Computed values

formula & system & theory & O–Si separation averaged over 2 neighbours of the defect's oxygen atom (64-site supercell, single-k-point sampling) [angstrom] \\
\hline
c-silicon & Te on a lattice site paired with O at an interstitial site, charge state +1, Cs symmetry & HSE06 at r²SCAN's lattice & 1.611 \\